{"formula": "Mn₄WSiB₂(103) slab", "sg": "I4/mcm, no. 140", "xc": "DFT (r2SCAN)", "surface energy [J/m2]": 2.25}